crystal; space group; system; theory; remark; surface energy σ [J m-2]
La1 O3 Y1; P6/mmm, No. 191; (10-11) surface plane, film thickness 8.1 Å; HSE06; -; 0.72
Au2 Ga2 Sn1; P63/mmc, No. 194; (0001) surface plane, film thickness 6.4 Å; PET-MAD-S 1.6 (machine-learned potential); -; 0.73
Ba1 Co1 Ge1; P4/nmm, No. 129; (101) surface plane, film thickness 14.8 Å; r2SCAN; doubtful: the cell isn't fully relaxed; 0.71
Cs2BiF6; Fm-3m; (111) surface, 21.5 Å film; r2SCAN; -; 0.07
Zr3Se2; I4/mmm; (100) surface, 5.5 Å film; PBEsol; -; 1.65
Ge2 Mn2 Y1; I4/mmm, No. 139; (100) surface plane, film thickness 3.9 Å; HSE06; doubtful: it includes the strain energy of another functional's geometry; 1.33
Co4 Ir1 Ru2; R3m, No. 160; (11-20) surface plane, film thickness 6.5 Å; optPBE-vdW; doubtful: it includes the strain energy of another functional's geometry; 2.56
Cu4 Ge2 Ti3; P-62m, No. 189; (10-10) surface plane, film thickness 10.6 Å; r2SCAN; -; 2.03
TiV2; P63/mmc; (10-10) surface, 4.3 Å film; PET-OMAD-S (machine-learned potential); -; 2.13
PtAg; P-3m1; (10-10) surface, 9.6 Å film; r2SCAN+SOC; doubtful: it includes the strain energy of another functional's geometry; 1.25
Al1 In4 Mg5; P4/mmm, No. 123; (110) surface plane, film thickness 8.9 Å; optB88-vdW; doubtful: it includes the strain energy of another functional's geometry; 0.60
Mn1 Ru3; Pmmn, No. 59; (001) surface plane, film thickness 9.2 Å; PBEsol; -; 3.20
Cs1 Ge1 S5 Ta1; P-1, No. 2; (100) surface plane, film thickness 13.2 Å; r2SCAN+D3(BJ)-ATM+SOC; doubtful: it includes the strain energy of another functional's geometry; 0.30
Mo1 Ta5; Cmmm, No. 65; (010) surface plane, film thickness 20.8 Å; HSE06; doubtful: it includes the strain energy of another functional's geometry; 2.77
Hf1 Nb2 Sn2 Zr1; I4mm, No. 107; (100) surface plane, film thickness 6.0 Å; PET-OMat-S (machine-learned potential); -; 1.73
D022 NbAl3; -; (100) surface plane, film thickness 3.8 Å; vdW-DF-cx; doubtful: it includes the strain energy of another functional's geometry; 2.38
Ir1 Rh3; I4/mmm, No. 139; (100) surface plane, film thickness 9.5 Å; MS-B86bl; doubtful: it includes the strain energy of another functional's geometry; 2.82
S1 Te1 Zn2; R3m, No. 160; (11-20) surface plane, film thickness 6.1 Å; PET-OMat-S (machine-learned potential); -; 0.23
Au2 Zr1; I4/mmm, No. 139; (100) surface plane, film thickness 3.5 Å; LDA; -; 2.36
Rh7Pt2; P-31m; (10-10) surface, 8.1 Å film; PBEsol; -; 2.73
In1 Sn1 Zr1; Cmcm, No. 63; (001) surface plane, film thickness 4.2 Å; r2SCAN; -; 1.05
Ag3 Al2 Zn3; C2/m, No. 12; (010) surface plane, film thickness 6.9 Å; HSE06; doubtful: it includes the strain energy of another functional's geometry; 0.73
chalcopyrite LiAlTe2; -; (110) surface plane, film thickness 15.7 Å; LAK; doubtful: it includes the strain energy of another functional's geometry; 0.42
Al1 Y1; Cmcm, No. 63; (001) surface plane, film thickness 8.8 Å; HSE06; doubtful: it includes the strain energy of another functional's geometry; 1.17
Br5 Li3 Tl2; C2/m, No. 12; (010) surface plane, film thickness 4.2 Å; PBEsol; -; 0.17
BaMgAg2In; I-4m2; (100) surface, 6.8 Å film; LDA; doubtful: it includes the strain energy of another functional's geometry; 0.77
In2Al2AsSb3; P1; (010) surface, 6.6 Å film; HSE12s; doubtful: it includes the strain energy of another functional's geometry; 0.57
Ga2 In3 P3 Sb2; Cm, No. 8; (010) surface plane, film thickness 8.4 Å; HISS; doubtful: it includes the strain energy of another functional's geometry; 0.59
Nb4InB2P; P-6m2; (11-20) surface, 8.2 Å film; r2SCAN; -; 2.73
Sc2RuZn4; P4/nmm; (100) surface, 6.7 Å film; PBEsol; -; 1.61
Ba4 Br1 Sb1 Te2; I4/mmm, No. 139; (100) surface plane, film thickness 10.3 Å; PBEsol; -; 0.30
Cd3 Mg1 Te4; Cm, No. 8; (010) surface plane, film thickness 6.9 Å; r2SCAN; -; 0.28